Calculated properties

silicon at the [1-10] tilt Σ11 (113) symmetric coincidence-site-lattice grain boundary in FCC Al (most stable interstitial site, one solute atom per 0.93 nm²) was studied in r2SCAN (remark: this method missed its lab check), where its segregation energy relative to a substitutional site in bulk Al (negative = favorable segregation) equals 0.99 eV.